DFT results

1. interstitial H near the interface of Si2N2O on Si(001), 2.7 Å into the Si from interface 1, bonded to 1 N at charge +1, bonded to 1 Si at charge -1: HSE06 (remark: one site in one model; shallow levels aren't counted; its depth differs with its charge) stable charge with the Fermi level at the VBM of Si 1 e, stable charge with the Fermi level at the CBM of Si -1 e
2. P on Si's site near the interface of SiO2 on Si(001) (model 3), 3.4 Å into the Si from interface 1: HSE06 (remark: one site in one model; shallow levels aren't counted) stable charge with the Fermi level at the VBM of Si 1 e, stable charge with the Fermi level at the CBM of Si 0.00 e